Within DFT-r2SCAN, the Pb_Zr defect in monoclinic zirconium dioxide (space group No. 14) (q = 0) is found to have a net Bader charge of one zirconium atom located 3.6 Å from the centre of the defect of 2.66 e and a net Bader charge of one oxygen atom located 3.6 Å from the centre of the defect of -1.30 e.